Computed values

With PBE+D3(BJ), we obtain for a (010)-oriented surface of InGa2N3 [#8] (t_film = 15.0 Å) an electron affinity (EA) of 4.3 eV.
Calculations on a (100)-oriented surface of Te5Se [#5] (t_film = 11.8 Å) with PBEsol yield a specific surface energy of 0.5 J/m^2.